Calculations on Ni2PtF8 (C2/m) with DFT-r2SCAN (remark: not the ground state; doubtful) yield a mean electron effective mass of 1.94 m_e. With DFT-r2SCAN, we obtain for InSbO₃ (R3m, No. 160) a mean electron effective mass of 0.47 m_e.